{"compound": "CdAuAgGeTe4", "space_group": "I-4", "method": "LDA", "remark": "without LO-TO splitting", "highest-frequency Γ mode without LO–TO splitting [cm^-1]": 211}